First-principles data

compound	space group	method	remark	result	experiment
Sc<sub>5</sub>GeTe<sub>5</sub>	C2/m	r²SCAN+rVV10	-	work of adhesion to MgO(001) by r2SCAN+rVV10 0.61 J/m²	-
W (100) [Im-3m] on top of cubic YN (100)	-	r²SCAN+rVV10	-	shortest distance across 2.13 Å; interface dipole 1.87 eV	-
cubic BaSe (100) grown on rhombohedral RbLaSe<sub>2</sub> (10-14)	-	r²SCAN+rVV10 with HSE06 band edges	-	valence offset (film less substrate) 0.0449 eV; conduction offset (film less substrate) -0.158 eV	-
K2NiF4-type Ba<sub>2</sub>SnO<sub>4</sub> (001)	-	DFT (r2SCAN)	-	surface energy 0.55 J/m2	-
Sc<sub>2</sub>O<sub>3</sub>	R-3c	DFT (r2SCAN)	-	shear modulus 89 GPa; Young's modulus 231 GPa	Sc2O3 (Ia-3): Young's modulus 241.24 GPa (ceramic, transparent, low porosity); Sc2O3 (cubic, Ia-3): shear modulus 90 GPa (293 K)
cubic La<sub>2</sub>O<sub>3</sub> (110) grown on orthorhombic Sb<sub>2</sub>S<sub>3</sub> (100)	-	r²SCAN+rVV10 with HSE06 band edges	-	valence offset (film less substrate) -1.25 eV; conduction offset (film less substrate) 1.88 eV	-
Fm-3m Ni(100) on Pnma ScAlO3(100)	-	r²SCAN+rVV10	-	shortest distance across 1.94 Å; interface dipole 1.31 eV	-
cubic FeCo (110) on top of orthorhombic SrRuO<sub>3</sub> (100)	-	r²SCAN+rVV10	-	work of separation 2.59 J/m²; shortest distance across 1.91 Å; contact potential 0.142 eV	-
cubic SmRh (111) on top of orthorhombic SrCaGe (001)	-	r²SCAN+rVV10	-	shortest distance across 2.40 Å; interface dipole 1.43 eV	-
RuAl (110)/Li-terminated LiAlO<sub>2</sub> (101) interface	-	r²SCAN+rVV10	this method failed a lab check: a work of adhesion's change between two substrates	work of separation 0.860 J/m²; work of adhesion (at most twice the metal's surface energy) 0.863 J/m²; contact angle 133 degrees	-
ZnTe/Zn0.8125Cd0.1875Te on GaSb(001)	-	HSE06 + SOC	-	electron barrier from the first layer into the second -0.145 eV; hole barrier from the first layer into the second -0.0211 eV; theoretical first layer's gap 1.96 eV; theoretical second layer's gap 1.79 eV	-
cubic Pd<sub>13</sub>Te<sub>3</sub> (100) on top of cubic BeTe (100)	-	r²SCAN+rVV10	this method failed a lab check: work of separation	work of separation 1.86 J/m²	-
tetragonal AcOBr (001) on top of cubic BaSnO<sub>3</sub> (100)	-	r²SCAN+rVV10	-	work of separation 0.438 J/m²; shortest distance across 2.96 Å; interface dipole -0.992 eV	-
orthorhombic LaGaO<sub>3</sub> (110) on top of orthorhombic PbO (100)	-	r²SCAN+rVV10	-	work of separation 0.405 J/m²; shortest distance across 2.66 Å; interface dipole 0.107 eV	-
bilayer with GaS on top of HgI<sub>2</sub>	-	r²SCAN+rVV10 with HSE06 band edges	-	electron barrier from the lower sheet into the upper 0.367 eV	-
cubic Pd (111) on top of monoclinic CaGa<sub>4</sub>O<sub>7</sub> (100)	-	r²SCAN+rVV10	this method failed a lab check: work of separation	work of separation 1.80 J/m²	-
hexagonal MoC (11-20) on rhombohedral CaPtF<sub>6</sub> (01-12)	-	r²SCAN+rVV10 with HSE06 band edges	this method failed a lab check: a barrier's change between two metals on one substrate	electron barrier 1.04 eV; hole barrier 3.61 eV	-
P-6m2 ZrTe(11-20) on Im-3m W(111)	-	r²SCAN+rVV10	-	work of separation 2.88 J/m²; shortest distance across 2.65 Å; contact potential -0.571 eV	-
tetragonal Mn<sub>3</sub>Ga (001) on top of tetragonal FePt (001), fit 2	-	r²SCAN+rVV10	-	work of separation 5.24 J/m²; shortest distance across 2.61 Å; contact potential -0.283 eV	-
trigonal ZrS<sub>2</sub> (0001) on top of hexagonal MoTe<sub>2</sub> (0001), fit 2	-	r²SCAN+rVV10	-	work of separation 0.307 J/m²; shortest distance across 3.53 Å; interface dipole 0.802 eV	-
orthorhombic NdRhO<sub>3</sub> (100) grown on rhombohedral Al<sub>2</sub>O<sub>3</sub> (11-23)	-	r²SCAN+rVV10 with HSE06 band edges	4f levels left out	valence offset (film less substrate) 1.07 eV; conduction offset (film less substrate) -4.86 eV	-
cubic VIr<sub>3</sub> (110) on top of cubic MgSe<sub>2</sub> (110)	-	r²SCAN+rVV10	this method failed a lab check: work of separation	work of separation 2.83 J/m²	-
tetragonal CaGeN<sub>2</sub> (001) on top of cubic BeTe (100)	-	r²SCAN+rVV10	-	work of separation 2.03 J/m²; shortest distance across 1.55 Å; interface dipole -1.89 eV	-
Cmcm La3TaO7(110) on Ibam Ba2ZnAs2(110)	-	r²SCAN+rVV10 with HSE06 band edges	-	valence offset (film less substrate) -3.26 eV; conduction offset (film less substrate) 0.553 eV	-
cubic MgTe<sub>2</sub> (110) grown on cubic InP (110)	-	r²SCAN+rVV10 with HSE06 band edges	-	valence offset (film less substrate) -0.00716 eV; conduction offset (film less substrate) 0.353 eV	-
cubic Na (110) on top of hexagonal Nb<sub>2</sub>GaC (0001)	-	r²SCAN+rVV10	-	work of separation 1.50 J/m²; shortest distance across 2.94 Å; contact potential -1.41 eV	-
Al<sub>x</sub>Ga<sub>1−x</sub>Sb (x = 0.125)/In<sub>0.125</sub>Al<sub>0.875</sub>As<sub>0.125</sub>Sb<sub>0.875</sub> heterojunction (substrate: InAs<sub>0.9375</sub>Sb<sub>0.0625</sub>(110))	-	HSE06 + SOC	-	electron barrier from the first layer into the second 0.343 eV; hole barrier from the first layer into the second 0.355 eV; theoretical first layer's gap 0.714 eV; theoretical second layer's gap 1.41 eV	-
tetragonal InBi (001) on top of cubic CoSi<sub>2</sub> (110)	-	r²SCAN+rVV10	-	work of separation 1.26 J/m²; shortest distance across 2.46 Å; contact potential -0.521 eV	-
tetragonal SrHCl (001) on top of cubic Cu<sub>2</sub>O (110)	-	r²SCAN+rVV10	-	shortest distance across 2.25 Å; interface dipole 0.157 eV	-
bilayer with ZrSe<sub>2</sub> on top of WSe<sub>2</sub>	-	HSE06 with r²SCAN's spin-orbit shift	-	theoretical lower sheet's gap 1.72 eV; theoretical upper sheet's gap 1.08 eV	-
Rh (111)/BeO (10−10) interface	-	r²SCAN+rVV10	this method failed a lab check: a work of adhesion's change between two substrates	work of separation 0.870 J/m²; work of adhesion (at most twice the metal's surface energy) 0.870 J/m²; contact angle 132 degrees	-
R-3m PtCoO2(0001) on Fm-3m CaS(100)	-	r²SCAN+rVV10	this method failed a lab check: work of separation	work of separation 2.16 J/m²	-